{"formula": "am-InGaZnO4", "case": "O atom (bonded to 2 In and 2 Zn at 1.87 to 2.26 Å), defect-free, quenched sample 8", "xc": "HSE06 on r²SCAN geometries", "remark": "such values missed their lab check; a learned potential made the glass", "C_Q(¹⁷O) [MHz]": -1.08}